Computed values

O7 S1 Te2 in Pmn2_1 was studied in DFT-HSE06, where its calculated VBM–CBM gap equals 4.6 eV.

Within r2SCAN+rVV10, the (001) surface plane of magnesium zinc sulfide Mg4ZnS5 in I4/m is found to have a surface energy per unit area of 0.6 J m⁻².

Within r2SCAN+rVV10, La2 O2 Te1 in I4/mmm is found to have a mass density of 6.57 g/cc, an energy above the convex hull of competing phases of -220 meV/atom and an E_coh of 6.67 eV/atom.

Within DFT-r2SCAN, the (110) surface plane of intermetallic Mg13Cd4Al12 in I-43m is found to have an E_vac − E_F of 3.8 eV.

Within r2SCAN+U, the calcium manganese fluoride CaMnF4 in P4/mmm is found to have a largest local moment of 4.43 Bohr magnetons, a saturation magnetization of 0.00 T and an energy gain of the FM state over the most stable alternative spin configuration of -5 meV per magnetic atom.

Within DFT-HSE06, TiGe2O6 in C2 is found to have a net spin moment of 0.0 μB/atom.

chalcopyrite CdSiAs2 in I-42d was studied in the study of doping limits (r2SCAN, against HSE06's band edges), where its p-type doping limit above the VBM equals -0.35 eV and its n-type doping limit (E_CBM − E_F) equals 0.03 eV.

Within DFT-PBEsol, the (111) surface of ZrSnO4 in P2/c is found to have a surface energy per unit area of 1.2 J m⁻².

Within HSE06+D3, Cl1 O9 Pb2 Sb3 in R-3 is found to have an enthalpy of formation of -1.4 eV/atom.

Within DFT-HSE06, As6 Be1 Si3 Zn2 in Pna2_1 is found to have a calculated VBM–CBM gap of 1.6 eV.

Within DFT-PBEsol, a neutral Ir monovacancy in iridium aluminum silicide Ir13Al12Si16 in Pm-3m is found to have a vacancy-induced Δμ_tot of 0.00 Bohr magnetons.

GdFeSc30Te16S32 in Pmm2 was studied in r2SCAN+rVV10 (remark: the magnetic order is undecided), where its largest local moment equals 6.97 Bohr magnetons, its saturation magnetization equals 0.07 T and its energy gain of the FM state over the most stable alternative spin configuration equals 0.0 meV per magnetic atom.

Mo4 Si1 Te8 in F-43m was studied in r2SCAN+rVV10, where its mass density equals 7.40 g/cc, its energy above the convex hull of competing phases equals 63 meV/atom and its E_coh equals 4.00 eV/atom.

Experiment gives O3 Te1 (amorphous, α) a density of 5.075 g/cm³ (289 K). Within r2SCAN+rVV10, O3 Te1 in Cmcm is found to have a mass density of 5.54 g/cc, an energy above the convex hull of competing phases of 42 meV/atom and an E_coh of 3.73 eV/atom.

The (0001) surface of ZnSnP2 in P-3m1 was studied in DFT-PBEsol, where its E_vac − E_F equals 5.8 eV.

Within DFT-PBEsol, the (312) surface plane of Al1 Os4 Sc1 Ta1 Ti1 in P4/mmm is found to have an E_vac − E_F of 4.2 eV.

Within DFT-r2SCAN, the (100) surface plane of As1 Cu1 Se1 in Pbcn is found to have a surface energy per unit area of 0.3 J m⁻².

Al1 Ge1 P1 in P3m1 was studied in DFT-r2SCAN, where its net spin moment equals 0.0 μB/atom.

the zinc hafnium oxide ZnHf2O5 in Cmcm was studied in DFT-r2SCAN, where its enthalpy of formation equals -3.2 eV/atom.

the molybdenum cobalt silicide Mo6Co5Si2 in C2/m was studied in DFT-r2SCAN, where its enthalpy of formation equals -0.2 eV/atom.

The (0001) surface of Sc9Hf4Al7C16 in R3m was studied in DFT-r2SCAN (remark: on the ScAl3 side of (0001), C next to Sc, H to C and Sc), where its r²SCAN barrier height E_b for dissociative chemisorption of gaseous CH4 equals 0.96 eV, its energy barrier for CH4 dissociation from the molecularly adsorbed state (r²SCAN) equals 1.20 eV and its TS energy for CH4 bond scission calculated with the r2SCAN meta-GGA equals 0.96 eV.

Within PBEsol+U+V (U and V by linear response), Al7 As1 Mn12 O48 Si11 Zn1 in P1 (element: Mn) is found to have a band gap calculated with PBEsol+U+V of 3.43 eV.

the molybdenum aluminum silicide MoAlSi in Fdd2 was studied in BEEF-vdW, where its volume per atom equals 14 Å^3/atom.

the zinc molybdenum oxide ZnMoO4 in C2/m was studied in DFT-r2SCAN, where its net spin moment equals 0.0 μB/atom.